DFT results

| formula | symmetry | functional | result |
|---|---|---|---|
| Cs₂HgGeO₄ | #5 | r²SCAN+rVV10 | V/N 19.3 A^3/atom |
| intermetallic TaPd₂ | #71 | DFT (r2SCAN) | modulus of rigidity 78 GPa; Young's modulus 210 GPa |
| Cs2Te | Cmcm | DFT (r2SCAN) | magnetization M 0.00 μ_B/atom |
| barium germanide (BaGe₆) | #229 | DFT (r2SCAN) | formation energy per atom -0.12 eV/atom |